First-principles data

| Compound | Symmetry | System | Functional | Result |
|---|---|---|---|---|
| Zn2SiO4 | I4/mmm | - | DFT (r2SCAN) | mean electron mass 0.34 m_e |
| triclinic GaAl₅N₅As | P1 | -1.2% biaxial strain in the (001) plane | PBEsol+D3 | calculated band gap 0.90 eV |